{"compound": "monoclinic HfZrO4 (hafnium zirconate)", "space_group": "Pc, #7", "system": "La atom occupying a Hf lattice site next to an Y atom occupying a Hf lattice site (La(Hf)–Y(Hf)), ordered alloy", "method": "HSE06", "remark": "the host may rearrange around La_Hf–Y_Hf(+1)", "transition level above valence band (+1/0) [eV]": 0.62, "transition level below conduction band (+1/0) [eV]": 4.97}
{"compound": "Mg3MoN4", "space_group": "Pmn21", "system": "Mo on Mg's site, site 4b at 0.25 0.33 0.5", "method": "r2SCAN with HSE06 band edges", "transition level above valence band (+4/+3) [eV]": 0.81, "transition level below conduction band (+4/+3) [eV]": 3.45, "transition level above valence band (+3/+2) [eV]": 1.46, "transition level below conduction band (+3/+2) [eV]": 2.80, "transition level above valence band (+2/+1) [eV]": 2.17, "transition level below conduction band (+2/+1) [eV]": 2.09}
{"compound": "rutile TiO2", "space_group": "P42/mnm", "system": "Al on Ti's site next to a vacancy of O", "method": "HSE06", "remark": "sensitive to the host's soft mode", "transition level above valence band (+2/+1) [eV]": 0.39, "transition level below conduction band (+2/+1) [eV]": 2.99, "transition level above valence band (+1/0) [eV]": 3.14, "transition level below conduction band (+1/0) [eV]": 0.25}
{"compound": "monoclinic BaSi2O5 (barium disilicate)", "space_group": "C2/c, #15", "system": "Cr atom occupying a Si lattice site (Cr(Si)), at (0.07, 0.11, 0.77), Wyckoff 8f", "method": "HSE06", "transition level above valence band (+2/+1) [eV]": 0.14, "transition level below conduction band (+2/+1) [eV]": 6.43, "transition level above valence band (+1/0) [eV]": 1.63, "transition level below conduction band (+1/0) [eV]": 4.95, "transition level above valence band (0/-1) [eV]": 4.07, "transition level below conduction band (0/-1) [eV]": 2.50}
{"compound": "trigonal InGeTe3", "space_group": "P-31m, #162", "system": "H interstitial defect (H(i))", "method": "HSE06", "remark": "further charges may be stable", "transition level above valence band (+1/-1) [eV]": 0.95, "transition level below conduction band (+1/-1) [eV]": 0.10}
{"compound": "NaCa2Si3O8(OH)", "space_group": "P-1", "system": "interstitial O", "method": "r2SCAN with HSE06 band edges", "transition level above valence band (+2/+1) [eV]": 0.19, "transition level below conduction band (+2/+1) [eV]": 6.57, "transition level above valence band (+1/0) [eV]": 1.10, "transition level below conduction band (+1/0) [eV]": 5.66, "transition level above valence band (0/-2) [eV]": 3.36, "transition level below conduction band (0/-2) [eV]": 3.40}
{"compound": "trigonal BaTa2O6 (barium metatantalate)", "space_group": "P-31m, #162", "system": "Ba self-interstitial (Ba(i))", "method": "HSE06", "remark": "further charges may be stable", "transition level above valence band (+2/+1) [eV]": 4.97, "transition level below conduction band (+2/+1) [eV]": 0.96, "transition level above valence band (+1/0) [eV]": 5.04, "transition level below conduction band (+1/0) [eV]": 0.89}
{"compound": "trigonal Mo2Se3S", "space_group": "P3m1, #156", "system": "N atom occupying a Se lattice site (N(Se)), Wyckoff position 1b at (1/3, 2/3, 0.87)", "method": "r2SCAN+rVV10 with HSE06 band edges", "transition level above valence band (0/-1) [eV]": 0.22, "transition level below conduction band (0/-1) [eV]": 0.99}
{"compound": "hexagonal trirubidium antimonide", "space_group": "P63/mmc, #194", "system": "Ba atom occupying a Rb lattice site (Ba(Rb)), Wyckoff position 4f (1/3, 2/3, 0.58)", "method": "HSE06", "transition level above valence band (+1/0) [eV]": 0.63, "transition level below conduction band (+1/0) [eV]": 0.02}
{"compound": "cubic Li2MgSi", "space_group": "P-43m, #215", "system": "Mg self-interstitial (Mg(i))", "method": "HSE06", "remark": "further charges may be stable", "transition level above valence band (+2/+1) [eV]": 0.42, "transition level below conduction band (+2/+1) [eV]": 0.07, "transition level above valence band (+1/0) [eV]": 0.48, "transition level below conduction band (+1/0) [eV]": 0.02}
{"compound": "inverse spinel magnesium orthostannate", "space_group": "Imma, #74", "system": "Al atom occupying a Mg lattice site (Al(Mg)), direct coordinates 0.25 0.25 0.25, Wyckoff symbol 4c", "method": "HSE06", "transition level above valence band (+1/0) [eV]": 4.41, "transition level below conduction band (+1/0) [eV]": 0.07}
{"compound": "monoclinic MgZn2(AsO4)2", "space_group": "P21/c, #14", "system": "Zn vacancy defect (Vac(Zn))", "method": "HSE06", "remark": "further charges may be stable", "transition level above valence band (+2/+1) [eV]": 0.95, "transition level below conduction band (+2/+1) [eV]": 3.94, "transition level above valence band (+1/0) [eV]": 1.07, "transition level below conduction band (+1/0) [eV]": 3.82, "transition level above valence band (0/-2) [eV]": 1.89, "transition level below conduction band (0/-2) [eV]": 3.00}
{"compound": "tetragonal strontium hafnium oxide", "space_group": "I4/mcm, #140", "system": "Sr vacancy defect (Vac(Sr))", "method": "HSE06", "remark": "The perfect crystal gains by a distortion that a defect or a carrier set off in another calculation, so it is probably unstable at 0 K, and these numbers are for the undistorted form", "transition level above valence band (0/-1) [eV]": 0.64, "transition level below conduction band (0/-1) [eV]": 5.08, "transition level above valence band (-1/-2) [eV]": 0.73, "transition level below conduction band (-1/-2) [eV]": 4.99}
{"compound": "calcite-type magnesium carbonate", "system": "O self-interstitial (O(i))", "method": "HSE06", "transition level above valence band (+1/0) [eV]": 0.77, "transition level below conduction band (+1/0) [eV]": 6.39, "transition level above valence band (0/-2) [eV]": 3.69, "transition level below conduction band (0/-2) [eV]": 3.47}
{"compound": "wurtzite ZnO", "space_group": "P63mc", "system": "Si on Zn's site next to a vacancy of Zn", "method": "PBE0", "transition level above valence band (+2/+1) [eV]": 0.39, "transition level above valence band (+1/0) [eV]": 0.89}
{"compound": "AlSiP3", "space_group": "Pnma", "system": "Ge on P's site, site 8d at 0.11 0.06 0.61", "method": "r2SCAN with HSE06 band edges", "transition level above valence band (0/-1) [eV]": 0.13, "transition level below conduction band (0/-1) [eV]": 0.74}
{"compound": "trigonal Bi2Mg4O9", "space_group": "P-3c1, #165", "system": "O vacancy defect (Vac(O)), 12g site at (0.03, 0.37, 0.92)", "method": "HSE06", "remark": "further charges may be stable", "transition level above valence band (+2/+1) [eV]": 1.09, "transition level below conduction band (+2/+1) [eV]": 1.76, "transition level above valence band (+1/0) [eV]": 1.57, "transition level below conduction band (+1/0) [eV]": 1.28}
{"compound": "cubic ZnRh2O4 (zinc rhodate)", "space_group": "Fd-3m, #227", "system": "O self-interstitial (O(i))", "method": "r2SCAN with HSE06 band edges", "remark": "further charges may be stable", "transition level above valence band (0/-2) [eV]": 2.36, "transition level below conduction band (0/-2) [eV]": 0.54}
{"compound": "orthorhombic Te2SeO7", "space_group": "Pmn21, #31", "system": "N atom occupying an O lattice site (N(O)), Wyckoff position 4b at (0.16, 0.43, 0.24)", "method": "HSE06", "transition level above valence band (+3/+2) [eV]": 1.01, "transition level below conduction band (+3/+2) [eV]": 3.54}
{"compound": "Bi4V2O11", "space_group": "Cm", "system": "interstitial H", "method": "r2SCAN with HSE06 band edges", "remark": "further charges may be stable; The perfect crystal gains by a distortion that a defect or a carrier set off in another calculation, so it is probably unstable at 0 K, and these numbers are for the undistorted form", "transition level above valence band (+1/0) [eV]": 2.79, "transition level below conduction band (+1/0) [eV]": 0.91}
{"compound": "cubic Ag3NbS4", "space_group": "P-43m, #215", "system": "Ni atom occupying a Nb lattice site (Ni(Nb))", "method": "r2SCAN+rVV10 with HSE06 band edges", "remark": "further charges may be stable", "transition level above valence band (+1/0) [eV]": 0.18, "transition level below conduction band (+1/0) [eV]": 2.38, "transition level above valence band (0/-1) [eV]": 1.02, "transition level below conduction band (0/-1) [eV]": 1.53, "transition level above valence band (-1/-2) [eV]": 1.91, "transition level below conduction band (-1/-2) [eV]": 0.64}
{"compound": "cubic diindium trioxide", "system": "Mg atom occupying an In lattice site next to a N atom occupying an O lattice site (Mg(In)–N(O))", "method": "HSE06", "remark": "the host may rearrange around Mg_In–N_O(+4)", "transition level above valence band (+4/+2) [eV]": 1.01, "transition level below conduction band (+4/+2) [eV]": 1.60}
{"compound": "Ag2CdSiS4", "space_group": "Pmn21", "system": "Si vacancy", "method": "r2SCAN with HSE06 band edges", "remark": "further charges may be stable", "transition level above valence band (-2/-3) [eV]": 1.69, "transition level below conduction band (-2/-3) [eV]": 0.51, "transition level above valence band (-3/-4) [eV]": 1.96, "transition level below conduction band (-3/-4) [eV]": 0.25}
{"compound": "monoclinic InAl2Sb3", "space_group": "Cc, #9", "system": "H interstitial defect (H(i))", "method": "HSE06", "transition level above valence band (+1/-1) [eV]": 0.69, "transition level below conduction band (+1/-1) [eV]": 0.93}